Simulation summary

rVV10 predicts that monoclinic C6H9N3S2 (space group P2_1) (pressure: 0.5 GPa) has a hole effective mass (harmonic mean over directions) of 4.547 mₑ.

DFT (LDA) gives RbAgHgSe2 (space group I-4m2) an atomic volume of 25.1 Å³/atom.

r2SCAN+D3(BJ) gives trigonal Sn2Ta2S7Se (space group P3m1) (pressure: 0.5 GPa) a cell length a of 3.524 Å, a cell length c of 23.66 Å, a density ρ of 5.891 g/cm³, a mean distance to the closest neighbouring atom of 2.521 Å, a shortest Ta–neighbor distance in the first coordination shell of 2.485 Å and a longest center-to-vertex distance in the Ta coordination polyhedron of 2.605 Å.

AM05 predicts that orthorhombic FePd3Co2 (space group Pmm2) (ε_[001] = -0.5%, uniaxial) has an atomic volume of 12.8 Å³/atom.

PET-MAD-S 1.6 (machine-learned potential) predicts that cubic HgKF3 (space group Pm-3m) has a Voigt–Reuss–Hill shear modulus of 11.88 GPa, a modulus of elasticity (Hill average) of 33.45 GPa, a single-crystal elastic constant C11 of 100.6 GPa, a single-crystal elastic constant C12 of 40.84 GPa, a single-crystal elastic constant C44 of 5.68 GPa and a ν_VRH of 0.408.

SevenNet-0 (machine-learned potential) predicts that tetragonal Al4NiCo5Ti2 (space group I4/mmm) (ε_[001] = +0.5%, uniaxial) has an atomic volume of 12.3 Å³/atom.

SOGGA gives trigonal Sn3Br2I4 (space group P-3m1) (pressure: 4 GPa) a computed band gap of 1.13 eV.

HSE06+D3 predicts that hexagonal Mo2WSe6 (space group P-6m2) has an atomic volume of 20.8 Å³/atom.

DFT-PBEsol predicts that tetragonal GeTiO3 (space group P4mm) has a hole effective mass (harmonic mean over directions) of 0.602 mₑ.

HLE17 gives Ti3Pt3GeSi2 (space group Imm2) (remark: doubtful) an effective mass of electrons of 0.53 mₑ.

r2SCAN+SOC gives tetragonal SnNi3 (space group I4/mmm) a N(E) within ~0.2 eV of EF of 0.605 states/eV per atom.

DFT (LDA) gives monoclinic CoFeC (space group P2/m) (↑↑↓↓ spin order) a net magnetic moment μ of 0.00 μ_B/atom.